DFT results

formula  symmetry  case  functional  remark  substitutional energy [eV]
D019 Ti3In  P63/mmc  Pb substituting for In, 1 in 6  r2SCAN meta-GGA  -  0.2
CdP2  Pna21  Sc substituting for Cd, 1 in 16  DFT (PBEsol)  -  -0.5
Sc₂InSe  No. 166  In-site Ga (GaIn), 1/7 substitution  DFT (PBEsol)  -  0.0
TaPd₆Bi  No. 123  Pd-site Pt (PtPd) (next to 8 Pd and 4 Ta), 1/24 substitution  r2SCAN+SOC  doubtful: it includes the strain energy of another functional's geometry  -0.3
Hf₃Co₄Ge₄  No. 12  Hf-site Ti (TiHf) (6-fold site), 1/9 substitution  r2SCAN meta-GGA  -  0.4
Fe₃Ir  No. 123  Ir-site Ni (NiIr), 1/8 substitution  DFT (PBEsol)  -  0.3
CuHgF₅  No. 2  F-site Br (BrF) (next to 2 Cu), 1/20 substitution  HSE06 hybrid DFT  doubtful: it includes the strain energy of another functional's geometry  2.2
K₃Ir₂O₆  No. 148  K-site Ba (BaK), 1/12 substitution  DFT (PBEsol)  -  -2.3
MgNi₂P₂  No. 139  Ni-site Cu (CuNi), 1/10 substitution  SCAN+rVV10  doubtful: it includes the strain energy of another functional's geometry  0.9
YScN₂  No. 10  N-site P (PN) (site 2 of 4), 1/12 substitution  MACE-MPA-0 (machine-learned potential)  -  2.2
Y₃Ag₃SnSe₈  No. 166  Ag-site Cd (CdAg), 1/6 substitution  r2SCAN meta-GGA  -  -0.9
Y₂CSe  No. 194  C-site Si (SiC), 1/8 substitution  r2SCAN+D3(BJ)  -  0.8
Ti5Mo3N4  Pmm2  Bi substituting for Mo (site 1 of 3), 1 in 6  PET-MAD-S 1.6 (machine-learned potential)  -  4.2
Ti₂CSi  No. 194  Si-site Bi (BiSi), 1/8 substitution  DFT-LDA  -  1.4
scandium monosulfide  No. 194  Sc-site W (WSc), 1/16 substitution  r2SCAN meta-GGA  -  5.3
η-carbide-type Ti₄Cu₂O  -  Cu-site Co (CoCu), 1/8 substitution  r2SCAN meta-GGA  -  -0.4